Crystal	Space group	System	Functional	Density of states within about 0.2 eV of the Fermi energy [states/eV per atom]	Average Fermi velocity [10⁵ m/s]
PdPtIn2	Fm-3m	on the lattice of PdNiIn2	HSE06	0.251	13.61